Computed values

At the rev-vdW-DF2 level, the band of the antisymmetric deformation of SiH3 bonded to Si (2 modes per cell) at the reacting site after the step SiH4(g) → SiH3* + H* (at the two atoms of one dimer (bare Si and bare Si)) on clean Si0.5Ge0.5(001)-2×1 (2.5 nm² cell) (remark: the product may have lower forms) shows a harmonic wavenumber (intensity-weighted mean) of 903 cm-1.
According to HSE06 (partly with r2SCAN force constants) + T-matrix and Boltzmann transport, Co on Si's site in diamond cubic Si (space group Fd-3m) (neutral, 1 unpaired electron, 1e20 defects/cm³) (remark: the same calculation in r2SCAN missed its lab check; leaves out scattering by the defect's spin or reorientation; rough, as its electronic state depends on the k-points) has a reduction of the lattice thermal conductivity at 300 K of 73 % and an added thermal resistivity at 300 K of 15 m K/kW.
At the DFT-r2SCAN level, a Mg–Si defect pair (Mg$_\text{Si}$–Si$_\text{N}$) in beta-trisilicon tetranitride (space group P6$_{3}$/m, No. 176) (charge +1, Cs symmetry) shows a bond length Si-N (the shortest at the defect) of 1.877 Å and a net spin moment of 0 μB.
At the PBEsol (partly with r2SCAN force constants) + T-matrix and Boltzmann transport level, B-site Sb (Sb$_\text{B}$) in cubic boron monoarsenide (charge +2, no free-carrier scattering, 1e20 defects/cm³) (remark: the same calculation in r2SCAN missed its lab check on dopants that give free carriers; from a small supercell, whose images affect the defect strongly) shows a lattice thermal conductivity at 300 K (free paths limited by boundaries to 20 nm) of 18.0 W/(m K), a lattice thermal conductivity at 300 K (free paths limited by boundaries to 100 nm) of 46.5 W/(m K) and a lattice thermal conductivity at 300 K (free paths limited by boundaries to 1000 nm) of 87.4 W/(m K).
At the transition-state theory on rev-vdW-DF2//r2SCAN+rVV10 level, the reaction Si(nBu)(OH)3 → Si(nBu)(OH)2* + OH* (Si(nBu)(OH)3 = butyltrihydroxysilane) on clean Ru(0001) surface (1.01 nm² cell, gas at 10 Pa) (remark: this method missed its lab check on sticking probabilities; the product can fall back, so it assumes a further step that takes 1 s) shows a log10 of the net rate per site in s⁻¹, ignoring competing reactions (150 °C) of 2.0, a log10 of the net rate per site in s⁻¹, ignoring competing reactions (250 °C) of -1.1, a log10 of the net rate per site in s⁻¹, ignoring competing reactions (350 °C) of -3.5 and a log10 of the net rate per site in s⁻¹, ignoring competing reactions (450 °C) of -5.3.
According to r2SCAN with HSE06 band edges, O-site As (As$_\text{O}$) in hafnium dioxide (HfO$_{2}$) (space group P4$_{2}$/nmc, No. 137) (in the growth that favours it most, with chemical potentials relative to the elements of -0.22 eV for As and -4.59 eV for O) (remark: not checked against measurements) has a formation energy with Fermi level in mid gap of 4.03 eV.
At the HSE06 ΔSCF level, a Si atom (bonded to 1 O at 1.68 Å and 2 Si at 2.40 Å; 2.5 Å from the defect's centre; 1.3 Å into the Si from the interface) at a regular Si-Si bond with added H (charge -1; 1.2 Å into the Si from the interface) in a stack of nitrided SiO$_{2}$ layer on (001)-oriented Si (remark: atoms' shifts narrowly missed their lab check; one small model of the interface; atoms move off their sites; the frozen core made Si's shifts 12% too large in test molecules) shows a core-level Si 2p binding-energy shift (relative to the mean line inside the Si without the defect) of -0.04 eV.
At the HSE06-D3//r2SCAN+rVV10 level, AlMe2Cl adsorbed on bare Ge(111), with adatoms and rest atoms (2×2) (coverage 0.60 per nm², intact) (remark: the same calculation in r2SCAN+rVV10 missed its lab check) shows an adsorption energy (against half a free [AlMe2Cl]2 molecule) of -0.59 eV.
At the BEEF-vdW on rev-vdW-DF2 geometries level, an ordered monolayer of the thiol C18H38S (R-SH → RS* + H*, R = octadecyl, H* on a surface anion) on (001) face of bare monoclinic WO$_{3}$ (1.84 molecules per nm², 1 per cell) (remark: not checked against measurements; protons moved, so the layer isn't quite the equation's product) shows a reaction energy per molecule (from the uncoated surface and the gas, negative if favourable) of -1.67 eV.
At the r2SCAN on r2SCAN+rVV10 geometries level, an N atom (in C8H23N4Ti; bonded to 2 C and Ti) of reacted Ti(NMe2)4 (split into C8H23N4Ti (on W) and H (on W)) on clean W(110) surface (coverage 0.88 per nm²) (remark: other products may be lower) shows a Bader charge of N (ground state) of -1.24 e.
According to PBE0-D3(BJ)/SMD//B3LYP-D4 with 12 explicit outer waters, the aqueous equilibrium [Cu(H2O)4]⁺ + C10H12N2O8⁴⁻ ⇌ [Cu(C10H12N2O8)(H2O)]³⁻ + 3 H2O (ligand, in any protonation state: ethylenediaminetetraacetate) (remark: the same calculation in ωB97M-V/SMD missed its lab check; the method's mean absolute error on like measurements is 2.2 log units) has a log10 of the binding constant at 25 °C of 18.7.
According to LAK on r2SCAN geometries, an O atom (neighbours In at 2.10 Å (which has 5 O), In at 2.20 Å (6 O), In at 2.24 Å (6 O), In at 2.25 Å (6 O); 2.66 Å from the defect) at interstitial H (charge -1; as H on metal; nearest metals Zn at 1.7 Å, In at 2.3 Å, In at 2.4 Å, In at 2.5 Å and In at 3.0 Å) in In-Ga-Zn oxide (amorphous, 4:1:1 metal atomic ratio) (remark: such values missed their lab check; a learned potential made the glass; usually not the lowest form at this charge; includes a lasting rearrangement of the glass) has a quadrupole coupling C_Q of ¹⁷O of -2.26 MHz and a field-gradient asymmetry η of 0.28.